Computed values

bare TiN(100) versus amorphous SiO2 with 4.1 OH per nm², initial uptake of MoCl5 after the inhibitor hexafluoroacetylacetone (enol) (100 Pa; a layer with a one-molecule gap in each cell wherever it stays), precursor at 10 Pa by transition-state theory on r²SCAN+rVV10 (no better than guessing on published processes) (remark: this method missed its lab check on sticking probabilities; first steps on ideal surfaces, not a film's selectivity; one patch of a glass that a learned potential made; the slab has a lower form; this approach missed its lab check on selectivity; uptake on SiO2 may be too low; uptake on TiN(100) may be too high) -> log10 of the uptake rate on TiN(100) over that on SiO$_{2}$ at 250 °C 1.0, log10 of the uptake rate on TiN(100) over that on SiO$_{2}$ at 400 °C 1.8, log10 of the uptake rate on TiN(100) over that on SiO$_{2}$ at 550 °C 2.2